First-principles data

Task: estimate the PET-OMat-S (machine-learned potential) result for the (100) surface of MgCu2GeSe4 [I-42m] (11.4 Å film).
Answer: specific surface energy 0.6 J m⁻²

Q: What does hybrid DFT (HSE06) give for the (11$\bar{2}$0) surface of Sc$_{4}$Pt$_{2}$AuAg [R$\bar{3}$m] (4.7 Å thick film)?
A: The workfunction is 3.5 eV.